crystal & space group & system & functional & remark & result \\
\hline
otherwise clean GaN(10-10) & - & band of the bend of NH bonded to three Ga (2 modes per cell) at the reacting site before the step H* + H* → H2(g) (at two bonded surface atoms (Ga-H and N-H)), 1.3 nm² cell & r2SCAN+rVV10 & - & intensity-weighted harmonic frequency ΣI_iω_i/ΣI_i 943 cm^-1; harmonic wavenumber with deuterium substituted for hydrogen 733 cm^-1 \\
a 6-atom Mo cluster on bare TaC(100) & - & lowest form found, unreacted with the surface & RPBE & the same calculation in r2SCAN+rVV10 missed its lab check; a larger cell may hold a lower, longer shape & −E$_{form}$ per atom of the adsorbed cluster, relative to isolated adatoms (positive = stable) 1.63 eV; energy cost of splitting off one atom as an isolated adatom 1.92 eV; formation energy per metal atom (reference: bulk metal) 1.22 eV; cluster binding energy per atom with respect to atoms in vacuum (> 0 if bound) 4.43 eV; fragmentation energy, N → 4 + 2 atoms, both fragments adsorbed 1.40 eV; fragmentation energy, N → 3 + 3 atoms, both fragments adsorbed 2.66 eV \\
amorphous 5:1:3 indium-gallium-zinc oxide & - & O atom (bonded to 2 In and 2 Zn; 3.16 Å from the defect) at an O vacancy holding one H (charge +1; as H on metal; the missing O was bonded to 3 In and 1 Zn; nearest metals In at 1.9 Å, In at 2.5 Å, In at 2.5 Å, Zn at 2.6 Å and In at 3.3 Å) & DFT (r2SCAN) & not checked against measurements; a learned potential made the glass; includes a lasting rearrangement of the glass; without the cell's charged background, about 0.2 eV higher per unit of positive charge; with the core hole its sign may differ & initial-state contribution to the O 1s binding energy shift from the average over O atoms in the defect-free film 0.33 eV; O 1s binding energy shift without final-state effects, relative to the same atom in the absence of the defect 0.00 eV \\
(2×1)-reconstructed Si$_{0.5}$Ge$_{0.5}$(100) with each dimer atom capped by one H & - & reaction Ge-H* + Ru(tmm)(CO)3 → Ge-Ru(CO)3(tmm·H)* (Ru(tmm)(CO)3 = tricarbonyl(trimethylenemethane)ruthenium), 1.22 nm² cell, gas at 10 Pa & transition-state theory on ωB97M-V//r2SCAN+rVV10 & r2SCAN+rVV10 missed its lab check on sticking probabilities; from a constrained structure, not a true saddle; one random arrangement of the alloy; with estimated vibrations & log10(r$_{net}$ / s⁻¹) per site at 150 °C, competing reactions neglected -16.1; log10(r$_{net}$ / s⁻¹) per site at 250 °C, competing reactions neglected -13.2; log10(r$_{net}$ / s⁻¹) per site at 350 °C, competing reactions neglected -11.2; log10(r$_{net}$ / s⁻¹) per site at 450 °C, competing reactions neglected -9.7 \\
amorphous InGaZnO4 of low density (4.75 g/cm³) & - & O atom (neighbours Ga at 1.88 Å (which has 4 O), Ga at 1.90 Å (4 O), In at 2.07 Å (4 O); 2.77 Å from the defect) at an O vacancy (charge +1; the missing O was bonded to 3 In; nearest metals In at 2.0 Å, In at 2.2 Å, In at 2.3 Å, Ga at 3.3 Å and Ga at 3.7 Å) & HSE06 on r2SCAN geometries & a learned potential made the glass; this form is never the stable one in HSE06 & s-projected atomic spin population (PAW sphere) 0.012 electrons; p-orbital spin population in the atom's PAW sphere 0.051 electrons \\
4H-SiC & P63mc & P on C's site, 4H polytype, quasi-cubic (k) C site, charge +1, no free-carrier scattering, 1e20 defects/cm³, averaged over directions & PBEsol (partly with r2SCAN force constants) + T-matrix and Boltzmann transport & the same calculation in r2SCAN missed its lab check on dopants that give free carriers & κ$_L$ (300 K, defect mass perturbation only) 344 W/m·K \\
Ru(PhEt)(chd) adsorbed on Ru(0001) precovered with 5.0 O per nm² & - & 1.59 nm² cell, PhEt: ethylbenzene, chd: 1,3-cyclohexadiene & r2SCAN+rVV10//rev-vdW-DF2 & the same calculation in rev-vdW-DF2 missed its lab check on clean surfaces & surface binding energy of the adsorbate, E$_b$ (negative if bound) -2.22 eV; ΔΔE_ads vs. clean surface (positive = weaker binding) 0.18 eV \\
amorphous Al2O3 with 7.2 OH per nm² & - & reaction O-H* + MoOCl4 → O-MoOCl3* + HCl at a full inhibitor layer of ethanol (bound by EtOH + OH* → C2H5O* + H2O; 5.4 per nm²), less one molecule per cell,, 1.11 nm² cell, gas at 10 Pa & transition-state theory on r2SCAN+rVV10 & not checked against measurements; from a constrained structure, not a true saddle; one patch of a glass that a learned potential made; the slab has a lower form; with estimated vibrations & log10(r$_{net}$ / s⁻¹) per site at 250 °C, competing reactions neglected -10.7; log10(r$_{net}$ / s⁻¹) per site at 400 °C, competing reactions neglected -8.4; log10(r$_{net}$ / s⁻¹) per site at 550 °C, competing reactions neglected -7.0 \\
amorphous Si3N4 with 4.3 NH2 and 4.3 NH per nm² & - & reaction N-H* + Mo(NMe2)4 → N-Mo(NMe2)3* + HNMe2 (Mo(NMe2)4 = tetrakis(dimethylamido)molybdenum), 1.16 nm² cell, gas at 10 Pa & transition-state theory on ωB97M-V//r2SCAN+rVV10 & r2SCAN+rVV10 missed its lab check on sticking probabilities; its edge-sharing tetrahedra may be unusually reactive; one patch of a glass that a learned potential made; the adsorbed and transition states count from slightly different forms of the surface; the slab has a lower form & activation energy of the reaction from the adsorbed state, from the local Arrhenius slope at 250 °C 0.70 eV; log10[k(250 °C)/s⁻¹] for the adsorbed precursor state reacting 5.1 \\
gaseous Nb(NtBu)H & - & name: (tert-butylimido)hydridoniobium & ωB97M-V without VV10//ωB97X-D3(BJ) & not checked against measurements & isotropic static electronic polarizability 19.9 Å³ \\
NF3 adsorbed on TiN(111), with a full layer of O in the places of the next N, and H on one O in three & - & coverage 1.08 per nm², intact & r2SCAN+rVV10 & an idealized termination; at best metastable, as a reacted form is lower in r2SCAN+rVV10 & nearest nonbonded approach of adsorbate N to surface O 2.84 angstrom; largest F-N bond length change, adsorbed minus free molecule 0.008 angstrom \\
the aqueous cleavage of the Si-N bond of Si(NH2)(OH)2-N(SiH3)2 (a cluster model of silicon nitride) by water & - & 3 further explicit waters, in pure water, associative path & r2SCAN-D4/SMD//B3LYP-D4 & this method missed its lab check; ωB97M-V's Si-N barriers are far below those from measured etch rates & largest free energy barrier at 25 °C measured from the reactants or any preceding minimum 44.9 kJ/mol; log10 k (Eyring, per bond, k in s⁻¹, 25 °C, pure water) 4.9 \\
α-quartz SiO2(10-10) with 7.6 vicinal silanols per nm² & - & etch step (*O)3Si(OH) + HF(g) + HF(g) → (*O)3SiF + HF(g) + H2O(g) (HF replacing OH, with a second HF as the proton's relay), 1.31 nm² cell & r2SCAN+rVV10 & - & Δμ$_⊥$ per cell (outward positive, post-step minus pre-step surface, any gas product gone) 0.01 e Å \\
gas-phase dipolar dissociation e⁻ + C$_4$F$_{10}$ → C$_2$F$_5$⁺ + C$_2$F$_5$⁻ + e⁻ & - & parent molecule: decafluorobutane & PBE0-D3(BJ)//ωB97X-D3(BJ) & not checked against measurements & thermodynamic threshold (T = 0 K) 11.09 eV \\
clean (111) surface of copper & - & reaction Hf(OtBu)4 → C16H35HfO4* + H* (by C-H scission; Hf(OtBu)4 = tetrakis(tert-butoxo)hafnium) at a full inhibitor layer of acetic acid (bound by AcOH → C2H3O2* + ½ H2; 6.7 per nm²), less one molecule per cell,, 1.48 nm² cell & r2SCAN+rVV10 & not checked against measurements; the inhibitors move aside, over an unknown barrier & E$_{TS}$ − E(separated reactants) 1.15 eV; E$_a$ from the adsorbed state 1.98 eV; change in transition-state energy due to the inhibitor (inhibited − uninhibited, most favorable site on each) 1.50 eV; reaction energy with the products still adsorbed, referenced to the separated reactants 0.57 eV \\
Mo & Im-3m & Ti-Ti pair (Ti on Mo's site), 108-site supercell, 5.24 Å apart, on lattice sites 5.23 Å apart, sharing no host neighbours & RPBE on rescaled r2SCAN geometries & the same calculation in r2SCAN missed its lab check on indium's pairs in Cu and Ag & E$_b$ (positive if bound) -0.019 eV \\
Cu adatom on a free-standing 1T-HfS$_2$ monolayer with a nearest-neighbour S divacancy across the layer, one vacancy in the top and one in the bottom face & - & where it lands, in a periodic sheet of 46 atoms & HSE06+rVV10 on r2SCAN+rVV10 geometries & - & ε$_{HOMO}$ relative to E$_{vac}$ on the atom's side -5.05 eV; E$_{LUMO}$ − E$_{vac}$ (atom side) -4.77 eV \\
reaction IrO(MeCp)* → IrO* + (MeCp)* on Ir(211) & - & - & harmonic transition-state theory on rev-vdW-DF2 & this method missed its lab check on barriers & log10 of the rate constant of the forward reaction in s⁻¹ at 200 °C 11.2; log10 of the rate constant of the forward reaction in s⁻¹ at 300 °C 11.5; log10 of the rate constant of the forward reaction in s⁻¹ at 400 °C 11.7; log10 of the reverse rate constant in s⁻¹ at 300 °C, per site at unit coverages 2.2 \\
gas-phase dissociative ionization e⁻ + tBuCl → tBu⁺ + Cl + 2 e⁻ & - & parent molecule: tert-butyl chloride & PBE0-D3(BJ)//ωB97X-D3(BJ) & - & thermodynamic threshold (T = 0 K) 10.21 eV \\
Ga$_2$O$_3$ in the amorphous state & - & Ga atom (neighbours O at 1.81, 1.83, 1.84 and 2.02 Å; nearest metal Ga at 2.88 Å; 4.67 Å from the defect) at an O vacancy holding one H (charge 0; as H on metal; the missing O was bonded to 3 Ga; nearest metals Ga at 1.8 Å, Ga at 2.0 Å, Ga at 2.6 Å, Ga at 2.7 Å and Ga at 3.0 Å) & DFT (r2SCAN) & a learned potential made the glass; it may ionize in a larger cell; this form is never the stable one in HSE06 & s-projected atomic spin population (PAW sphere) 0.009 electrons; p-orbital spin population in the atom's PAW sphere 0.008 electrons; spin-up minus spin-down d occupation in the atom's PAW sphere 0.003 electrons \\
Be in place of Ga at the 180° domain wall on (10-10) in wurtzite GaN & - & the zigzag inversion boundary IDB*, charge -1, one defect per 99 Å² of wall, wall moving held flat & r2SCAN on r2SCAN+rVV10 geometries & not checked against measurements & DW migration barrier, defect-free, same wall area 3.418 eV \\
TaN & P-6m2 & randomly placed Si atoms on Ta sites, 2.9 per 100 lattice sites, or 6% of the Ta sites & DFT (PBEsol) & - & DOS at E$_F$ 0.095 states/(eV atom) \\
H loss from adsorbed Mo(NH)Br to give MoNBr* and H* on β-Mo$_2$N(001) with Mo/N termination & - & - & rev-vdW-DF2 & this method puts whole depositions too far uphill & ΔE$_{rxn}$ (species adsorbed separately) -0.01 eV \\
elementary step BF$_3$* + * → BF$_2$* + F* on W(110) & - & - & optB88-vdW//rev-vdW-DF2 & the same calculation in rev-vdW-DF2 missed its lab check & E$_{TS}$ − E$_{IS}$, with the adsorbed reactant as initial state 0.29 eV; TS energy vs. gas-phase reactant -0.34 eV \\
OH-terminated amorphous HfO$_2$ (6.7 OH nm⁻²) & - & tetrakis(dimethylamido)hafnium adsorbed on a full inhibitor layer of butylphosphonic acid (bound by BuPO3H2 + OH* → PC4H10O3* + H2O; 3.3 per nm²), less one molecule per cell,, 1.19 nm² cell & optB88-vdW//r2SCAN+rVV10 & not checked against measurements; one patch of a glass that a learned potential made & molecular adsorption energy (negative if bound) -1.27 eV \\
gaseous As(O)H2 & - & name: dihydridooxoarsenic & ωB97X-D3(BJ) & - & harmonic vibrational wavenumber (mode 1 of 6, in increasing order) 523 cm^-1; harmonic vibrational wavenumber (mode 2 of 6, in increasing order) 739 cm^-1; harmonic vibrational wavenumber (mode 3 of 6, in increasing order) 880 cm^-1; harmonic vibrational wavenumber (mode 4 of 6, in increasing order) 999 cm^-1; harmonic vibrational wavenumber (mode 5 of 6, in increasing order) 2208 cm^-1; harmonic vibrational wavenumber (mode 6 of 6, in increasing order) 2235 cm^-1 \\
an isolated pair of neutral Os atoms & - & lowest electronic state found, head-on collision, by centre-of-mass energy & scalar-relativistic CCSD(T) & not checked against measurements; lacks spin-orbit coupling, which matters here & minimum interatomic separation R$_{min}$ in a collision at 1 eV 1.749 angstrom; minimum interatomic separation R$_{min}$ in a collision at 3 eV 1.697 angstrom; minimum interatomic separation R$_{min}$ in a collision at 10 eV 1.587 angstrom; minimum interatomic separation R$_{min}$ in a collision at 30 eV 1.428 angstrom; minimum interatomic separation R$_{min}$ in a collision at 100 eV 1.211 angstrom \\
organosilicate glass (SiCOH) with CH3/Si = 1/3 (Si$_{30}$C$_{10}$O$_{55}$H$_{30}$ model) & - & one N2 molecule & PBE0-D3(BJ) on r2SCAN+rVV10 geometries & not checked against measurements; the glass is a bond-switching model; in some cells what the saddle joins is unconfirmed, or the top is approximate, as no saddle converged, or the barrier is only a lower bound for its path, or a structure isn't fully relaxed & activation energy for diffusion, from the most stable site to the top of the easiest path through the glass (median of 5 cells) 0.76 eV \\
interstitial H in amorphous In-Ga-Zn oxide (In:Ga:Zn = 1:4:1) & - & - & HISS & a learned potential made the glass; not checked against measurements & inter-sample SD of the (+1/-1) defect transition level from each charge state's minimum-energy site (non-hydride configurations excluded at q = -1) 0.21 eV \\
Si & - & C–As complex (C$_{i}$–As$_{Si}$), charge +1, atom: Si with 1 C at 1.78 Å, 2 Si at 2.32 to 2.45 Å and 1 As at 2.40 Å, 1.8 Å from the defect & r2SCAN ΔSCF & such values missed their lab check; one k-point can split like atoms by about 0.3 eV; the frozen core may make Si's shifts 10 to 20% too large & Si 2p binding energy shift with respect to the pristine bulk 0.91 eV; initial-state Si 2p binding-energy shift with respect to the pristine crystal 0.83 eV; final-state term of the Si 2p CLS (referenced to the defect-free bulk) 0.08 eV \\
W$_5$Si$_3$ & I4/mcm, no. 140 & hop of a host W atom into an adjacent W vacancy, 2.87 Å jump with fractional vector 0.15, 0, -0.5, from the 16k W site to an equivalent one & DFT (r2SCAN) & not checked against measurements & forward hop barrier 3.45 eV \\
the reaction Co(CH3NC(CH3)NCH2)(Me-amd)* → Co(Me-amd)* + CH3NC(CH3)NCH2* on Co(0001) & - & Me-amd: N,N'-dimethylacetamidinate & optB88-vdW//rev-vdW-DF2 & this method puts whole depositions too far uphill & ΔE$_{rxn}$ (species adsorbed separately) 0.00 eV \\